Simulation summary

compound	space group	method	elastic Debye temperature θD [K]
CsZnAs	P6_3/mmc	DFT-PBEsol	224.1
TlCu2Bi	Pmmn	DFT-PBEsol	202.2
NbW3	P4/mmm	DFT-PBEsol	365.1
ordered Ta0.5Nb0.5As0.5P0.5	Pmm2	DFT-PBEsol	444.4
SrSiO3	P2_12_12_1	DFT-PBEsol	415.4
Bi3O4Br	P4/mmm	PBEsol+D3	254.1
BeCdGe2P4	I-4	DFT-HSE06	436.9
CdIn2SiN4	I-42m	DFT-PBEsol	450.8
ZnTa2O6	C2/m	DFT-PBEsol	352.0
In3AuO6	P-1	MACE-MPA-0 (machine-learned potential)	347.6
K2SnPbF6	Pm	PET-MAD-S 1.6+D3(BJ) (machine-learned potential)	172.2
ScRh2Ag	P4/mmm	DFT-PBEsol	359.4
Y2CuGa	Fm-3m	DFT-PBEsol	293.4
Ga2AlP2Sb	Cm	PET-OMAD-S (machine-learned potential)	351.4
CsMgAgS2	Cmme	HISS+SOC	165.4
Fr2RbH3	I4/mmm	SG4	132.5
ordered Hf0.5Ti0.5B2	Pmmm	DFT-HSE06	889.3
ordered Zr0.5Ti0.5C	Pmmn	DFT-HSE06	819.2
ordered Mg0.5Hg0.5BeTe2	P3m1	DFT-PBEsol	187.2
CsAuMgTe2	Cmme	DFT-PBEsol	115.9
KNa2BiO4	I-42m	DFT-PBEsol	226.4
Sr2SbI	R-3m	DFT-r2SCAN	176.1
ordered Mg0.6Zn0.4Se	I-4m2	DFT-PBEsol	246.7
Ba2SiS4	P2_1/m	SevenNet-l3i5 (machine-learned potential)	190.7